{"compound": "F on O's site in amorphous In2O3", "system": "at an O site originally bonded to In at 2.04 Å, In at 2.05 Å, In at 2.10 Å, Fermi level at the conduction band minimum, against ½F2 and ½O2", "method": "HSE", "remark": "a learned potential made the glass; not checked against measurements; one site in one model; may include the glass's own relaxation; the ion has left its site, so it's more like an interstitial near a neutral vacancy", "energy of formation for charge state -1 [eV]": -0.12}
{"compound": "reaction Mo(N(CH3)2)* + H* → Mo* + HN(CH3)2* on Mo(110)", "method": "RPBE//rev-vdW-DF2", "remark": "this method puts whole depositions too far uphill", "surface reaction energy ΔE, each adsorbate in its own cell [eV]": 0.41}
{"compound": "an isolated pair of neutral Sn and Lu atoms", "system": "lowest electronic state found, spin-unrestricted", "method": "scalar-relativistic ωB97M-V", "remark": "unlike r2SCAN's", "net number of unpaired spins at a separation of 0.4 Å": 1}
{"compound": "[Ni(H3SiO4)2(H2O)4] in aqueous solution", "system": "octahedral, triplet, ligand bound by 1 O and 1 OH, protonated at O ×5 and coordinated O; ligand, in any protonation state: silicate", "method": "B3LYP-D4/C-PCM with no outer waters", "bond distance R(Ni–O) to the ligand [angstrom]": 2.031, "bond length from Ni to the ligand's OH [Å]": 2.133, "minimum Ni–O(H2O) bond distance [angstrom]": 2.093, "greatest nickel–oxygen bond length to an aqua ligand [angstrom]": 2.115}
{"compound": "initially bare amorphous Al2O3, after adsorbing 0.9 HF per nm²", "system": "1.11 nm² cell", "method": "r2SCAN+rVV10", "remark": "a rebuilt layer, which a real surface needn't reach; from a provisional projection; one patch of a glass that a learned potential made", "pre-modification mean ICOHP of the back bonds to Al that survive, at surface O that becomes bonded to 1 added H [eV]": -7.38, "ICOHP_avg,after of retained O–Al back bonds for surface O coordinated by 1 added H [eV]": -5.23}
{"compound": "rutile TiO2 with 4 Ta for Ti and 1 Ti vacancy in 16 formula units", "system": "lowest arrangement found, stress-free, space group F222, the ideal rutile cell's axes a ≤ b, single domain at 0 K and fixed strain", "method": "r2SCAN+rVV10 with PBEsol's Born charges and ε∞", "remark": "this method missed its lab check; the rutile cell can't hold a distortion that may lower it; functionals disagree on whether it's polar; undoped rutile TiO2 comes out much too soft", "effective dielectric constant along the c axis over a ±1 MV/cm field range": 153, "induced polarisation along the c axis at 1 MV/cm [μC/cm2]": 13.44, "energy-storage density W at E = 1 MV/cm (E ∥ c) [J/cm³]": 6.38}
{"compound": "InGaZnO4 in a low-density amorphous state at 5.24 g/cm³", "system": "In atom (neighbours O at 2.06, 2.07, 2.11 and 2.30 Å; H at 1.79 Å; nearest metal Ga at 3.04 Å; 1.79 Å from the defect) at an O vacancy holding two H (charge +2; as one H on metal and a hydroxyl; the missing O was bonded to 2 In and 2 Zn; nearest metals In at 2.0 Å, In at 2.2 Å, Zn at 2.2 Å, Zn at 2.3 Å and Ga at 3.4 Å)", "method": "LAK on r2SCAN geometries", "remark": "such values missed their lab check, which had only other elements; a learned potential made the glass", "QCC C_Q for In-115 [MHz]": -148, "quadrupolar asymmetry parameter ηQ": 0.50}
{"compound": "Hf0.5Zr0.5O2:Te (Pca2₁, Te on 3.12% of cation sites)", "system": "at zero stress, single quasirandom Zr16Hf15TeO64 supercell without domain walls, tensor axes: 1 long axis, 3 along P (P = 0 in fluorite)", "method": "HSE", "remark": "not checked against measurements", "elastic stiffness constant C44 [GPa]": 94, "elastic stiffness constant C55 [GPa]": 87, "elastic stiffness constant C66 [GPa]": 124}
{"compound": "Al3 Li1", "space_group": "Pm-3m, No. 221", "system": "Li lattice sites left vacant at random, 23% of Li sites, equivalent to 5.8 per 100 total lattice sites", "method": "r2SCAN on PBEsol geometries", "Fermi-level DOS per atom [states/(eV atom)]": 0.32}
{"compound": "epitaxial Al0.5Ga0.5N on GaN(0001) with no misfit strain relaxation", "system": "model's 80 Ga atoms bonded to four N in the GaN in a stack", "method": "PBEsol on HSE06 geometries", "remark": "atoms' shifts narrowly missed their lab check; one small model of the interface; the alloy is an ordered stand-in", "average initial-state Ga 2p core-level shift relative to the mean binding energy inside the GaN [eV]": 0.00, "lowest value of the initial-state Ga 2p core-level shift (CLS) with the mean line inside the GaN set to zero [eV]": -0.09, "maximum initial-state Ga 2p binding energy shift relative to the average line inside the GaN [eV]": 0.12}
{"compound": "bare Pt(111) surface", "system": "reaction [C2H4O]H* + MoO2Cl2 → [C2H4O]MoO2Cl* + HCl at a full inhibitor layer of ethanol (bound by EtOH → C2H5O* + ½ H2; 4.2 per nm²), less one molecule per cell,, at a gas pressure of 10 Pa, in a 1.67 nm² simulation cell", "method": "transition-state theory on rev-vdW-DF2//r2SCAN+rVV10", "remark": "not checked against measurements; a higher saddle may lie on the way; a lower path may exist; an unconfirmed saddle; with estimated vibrations", "Arrhenius activation energy for reaction from the adsorbed state (400 °C) [eV]": 1.00, "log10 of the forward rate constant from the adsorbed state (s⁻¹) at 400 °C": 5.7, "common logarithm of the rate coefficient for the reverse process (per second) at 400 °C": 10.0, "log10 γ (γ = reaction probability per collision) at 400 °C": -6.5}
{"compound": "Mg2Ni3Si", "space_group": "R-3m", "system": "(11-20) top surface, current along [1-10-1], single crystal with fully diffuse surfaces", "method": "r2SCAN + a Boltzmann size-effect model", "remark": "not checked against measurements; its bulk resistivity comes from a calculation that missed its lab check", "resistivity of a 5 nm wide square wire at 295 K [uOhm cm]": 33.4, "resistivity of a 10 nm wide square wire at 295 K [uOhm cm]": 23.3, "resistivity of a 20 nm wide square wire at 295 K [uOhm cm]": 18.1}
{"compound": "Mo(NtBu)2(NMe2)2 adsorbed on bare W(110)", "system": "coverage 0.67 per nm², intact", "method": "r2SCAN+rVV10", "remark": "this method missed its lab check; partly dissociated, with a bond stretched by over 18%; at best metastable, as a reacted form is lower in r2SCAN+rVV10", "binding energy to the surface (negative if bound) [eV]": -5.11}
{"compound": "stepped 4H-SiC(0001) surface with bilayer steps, H-terminated except at the reaction site", "system": "reaction SiHCl(g) → SiHCl* (addition to dangling bonds; the Si atom bridges the two sites) at an atom of a step's edge and the lower terrace's nearest (bare C and bare Si), cell cross-section 2.62 nm² parallel to the surface", "method": "RPBE//r2SCAN+rVV10", "remark": "not checked against measurements", "E(product) − E(separated reactants) [eV]": -3.86}
{"compound": "diamond cubic Si", "space_group": "Fd-3m, No. 227", "system": "Hf_i, net magnetization 2 μB (q = +2), 3 μB (q = +1)", "method": "DD-r2SCAN", "remark": "the spin is unsure; such values missed their lab check", "Franck–Condon energy EFC in final charge state +2, from the ground-state geometry of initial charge state +1 [eV]": 0.08, "Huang–Rhys factor on the q = +2 potential energy surface, starting from the q = +1 structure": 3.0, "ħω_eff, charge state q = +2, along the +2/+1 configuration coordinate [meV]": 26, "Franck–Condon energy EFC in final charge state +1, from the ground-state geometry of initial charge state +2 [eV]": 0.08, "Huang–Rhys factor on the q = +1 potential energy surface, starting from the q = +2 structure": 2.9, "ħω_eff, charge state q = +1, along the +2/+1 configuration coordinate [meV]": 27}
{"compound": "tetragonal (P42/nmc) HfO2 with Si on 12.5% of the cation sites, with the dopants filling adjacent cation planes in turn, normal to the polar phase's c axis", "system": "stress-free, Hf28Si4O64 cell", "method": "r2SCAN+rVV10", "remark": "not checked against measurements; the tetragonal cell is distorted, and is tetragonal only on average", "BH [GPa]": 214, "GH [GPa]": 60}